Calculations on the (110) surface of NbRhSb in F-43m (8.7 Å film) with DFT (r2SCAN) (remark: doubtful) yield a highest spin moment of any atom of 0.000 μB.